| Formula | Symmetry | System | Method | Remark | Result |
|---|---|---|---|---|---|
| zinc blende SiGe | - | Cr<sub>Si</sub> center, an ordered alloy, charge -1, spin 3/2, about C3v symmetry, nucleus: Cr with 4 Ge at 2.45 to 2.46 Å, part of the defect and with the most spin | PBEsol on HSE06 geometries | may be spin-contaminated | net spin on the atom (in its Voronoi cell) 3.048 electrons |
| amorphous phase of InGaZnO<sub>4</sub> | - | one Ar atom, at one cell's lowest site, centred 1.12 Å from the nearest atom of the undisturbed glass, closest contact Ar to O 2.69 Å, at rest | r2SCAN+rVV10 | a learned potential made the glass; bonds of the glass change | Bader charge of Ar -0.02 e; largest displacement of an atom of the glass 1.88 Å; strain energy of the glass 0.80 eV; strain energy that stays once the gas is removed 0.46 eV |
| perovskite SrHfO<sub>3</sub>:Bi,Na (1 Bi_Sr + 1 Na_Sr per 8 f.u.) | - | lowest arrangement found, stress-free, space group Pm, pseudocubic axes a ≤ b ≤ c, single domain at 0 K and fixed strain | LDA | not checked against measurements; functionals give different space groups; the cell is polar, so this may be a frozen ferroelectric's response | permittivity between fields of ±1 MV/cm (along c) 66.1; polarization induced by 1 MV/cm (along c) 5.76 μC/cm²; energy density stored at 1 MV/cm (along c) 3.06 J/cm³ |
| wurtzite GaN | P63mc | As on N's site next to Fe on Ga's site, in its lowest form at each charge | HSE06 | not checked against measurements | transition level above valence band (+1/0) 1.18 eV; pressure coefficient of the transition level's height above the valence band (+1/0) 9 meV/GPa; pressure coefficient of the transition level's depth below the conduction band (+1/0) 29 meV/GPa |
| 2H-MoTe2 (P63/mmc) with S on 2.08% of the Te sites (5.4×10²⁰ cm⁻³) | - | bulk layered crystal, periodic array of neutral dopants, at the undoped r2SCAN+rVV10 lattice | r2SCAN+rVV10 | not checked against measurements | mean linear lattice strain if the cell were freed -0.162 %; lattice strain along c if the cell were freed 0.007 %; lattice strain perpendicular to c if the cell were freed -0.246 %; linear lattice strain per dopant density -3.00 Å³; calculated change in the band gap from the dopants' lattice strain alone 0.007 eV |
| hydroxylated monoclinic HfO<sub>2</sub>(-111) slab carrying 2.3 bridging and 2.3 terminal OH groups per square nanometer | - | band of the bend of OH bonded to two Hf (the 3rd highest in wavenumber of 4 such; one mode per cell) at the reacting site after the step O-H* + SiH3(NSi2H6) → O-SiH3* + disilazane, 1.3 nm² cell | PBEsol | not checked against measurements; the product may have lower forms | infrared intensity (per cell, field normal to the surface) 15 km/mol |
| V_N near the Si<sub>4</sub>O<sub>5</sub>N<sub>2</sub>/Si(001) interface | - | 3.0 Å into the amorphous Si4O5N2 from interface 2, at a site bonded to 3 Si | HSE06 | one site in one model; the defect moves or rebonds away from this site; its rebonding leaves an atom further out short of a bond; this method missed its lab check | isotropic Si-29 hyperfine coupling of the atom with the most spin (charge state 0) -384.3 MHz |
| surface reaction SiHCl<sub>3</sub>* → SiCl<sub>3</sub>* + H* on the silicon-terminated (111) face of C54-phase TiSi<sub>2</sub> at an initial CH<sub>3</sub>CH(CH<sub>3</sub>)O coverage of 4.4 per nm² | - | 1.36 nm² cell | harmonic transition-state theory on RPBE//rev-vdW-DF2 | the layer has a lower arrangement that the search missed; the barrier may be too high, as the path starts above the reactants' lowest state; the surface itself rearranges; counts from the reactant's rearranged layer; the top may be too high, as its layer is in a higher form than the reactant's; the search may have missed a lower arrangement of the layer; the barrier may be too low, as DFT didn't follow the whole path; may be too fast, as any rise to the separated fragments isn't counted | log10 of the reaction probability per collision from the gas (300 °C, if the layer doesn't block it) -24.1 |